Calculated properties

MACE-MPA-0 (machine-learned potential) gives Cs2MnF2Cl4 [I4/mmm] an atomic volume of 30.7 A^3/atom. r2SCAN meta-GGA gives Li2MgBr4 [Cmmm] an atomic volume of 23.7 A^3/atom. PET-MAD-S 1.6 (machine-learned potential) gives In2PbBr2I2 [C2/m] an atomic volume of 39.0 A^3/atom. Stillinger-Weber (force field) predicts that CdZn4SeTe4 [R3m] ((10-10) biaxial strain, ε = +2.4%) has an atomic volume of 28.9 A^3/atom.